DFT results

crystal  symmetry  system  theory  remark  result
C6H18N8O6S2  P-1  ε_biax = -2.4% in the (001) plane  r²SCAN+D3(BJ)  doubtful  hole effective mass (harmonic mean over directions) 5.936 m_0
Al6NP4As  P3m1  external pressure of 4 GPa  MS1  -  absorption edge at α = 10 μm⁻¹ 3.841 eV; reflectance at 589 nm 23.86 %; optical constant n at 589 nm 2.907; optical constant k at λ = 589 nm 0.074; optical constant n at 193 nm 2.050; optical constant k at λ = 193 nm 2.725